First-principles data

single Ge atom adsorbed on clean orthorhombic NiSi(010) (Pnma axes, b shortest)
functional: transition-state theory on RPBE with r2SCAN+rVV10's prefactor
remark: the same calculation in r2SCAN+rVV10 missed its lab check on barriers; probably depends on the cell's size; the thin slab distorts; the surface is metastable, as it has a lower form
k_hop per path along the easiest direction (T = 25 °C): 2.5 s⁻¹
k_hop per path along the easiest direction (T = 100 °C): 680 s⁻¹
k_hop per path along the easiest direction (T = 250 °C): 410000 s⁻¹
k_hop per path along the easiest direction (T = 400 °C): 1.4e+07 s⁻¹

a single Mn adatom on Ta(110) under 1.5% of biaxial tension
functional: transition-state theory on RPBE with r2SCAN+rVV10's prefactor
remark: not checked against measurements
k_hop per path along the easiest direction (T = 25 °C): 2.2e+06 s⁻¹
k_hop per path along the easiest direction (T = 100 °C): 3.7e+07 s⁻¹
k_hop per path along the easiest direction (T = 250 °C): 9.2e+08 s⁻¹
k_hop per path along the easiest direction (T = 400 °C): 5.5e+09 s⁻¹

single adsorbed tantalum atom on (111)-oriented copper strained 1.5% in biaxial tension
functional: transition-state theory on r2SCAN+rVV10
remark: not checked against measurements; the prefactor is assumed, and may be tenfold off; only a scale, as the barrier is under 3 kT
k_hop per path along the easiest direction (T = 25 °C): 1.8e+12 s⁻¹
k_hop per path along the easiest direction (T = 100 °C): 2.9e+12 s⁻¹
k_hop per path along the easiest direction (T = 250 °C): 5.4e+12 s⁻¹
k_hop per path along the easiest direction (T = 400 °C): 8.1e+12 s⁻¹

W monomer on the bare TiN(111) surface with Ti termination
functional: transition-state theory on rev-vdW-DF2
remark: the same calculation in r2SCAN+rVV10 missed its lab check on barriers; the program warned about an electronic state
k_hop per path along the easiest direction (T = 25 °C): 2.1e+08 s⁻¹
k_hop per path along the easiest direction (T = 100 °C): 1.3e+09 s⁻¹
k_hop per path along the easiest direction (T = 250 °C): 1e+10 s⁻¹
k_hop per path along the easiest direction (T = 400 °C): 3.2e+10 s⁻¹

lone P ad-atom on Pd(111)
functional: transition-state theory on RPBE with PBEsol's prefactor
remark: the same calculation in r2SCAN+rVV10 missed its lab check on barriers; the slab's magnetism may be an artefact
k_hop per path along the easiest direction (T = 25 °C): 3.6e+08 s⁻¹
k_hop per path along the easiest direction (T = 100 °C): 2.6e+09 s⁻¹
k_hop per path along the easiest direction (T = 250 °C): 2.4e+10 s⁻¹
k_hop per path along the easiest direction (T = 400 °C): 8.2e+10 s⁻¹

lone Cl ad-atom on Zr(0001)
functional: transition-state theory on RPBE with PBEsol's prefactor
remark: the same calculation in r2SCAN+rVV10 missed its lab check on barriers; the program warned about an electronic state; the slab's magnetism may be an artefact; only a scale, as the barrier is under 3 kT
k_hop per path along the easiest direction (T = 400 °C): 1.8e+11 s⁻¹

Cu adatom on pseudomorphic 2 ML Au/Ru(0001)
functional: transition-state theory on RPBE with r2SCAN+rVV10's prefactor
remark: not checked against measurements; the adatom is metastable, as it's lower once it enters or rearranges the surface; the added element's arrangement is assumed
k_hop per path along the easiest direction (T = 400 °C): 1.1e+11 s⁻¹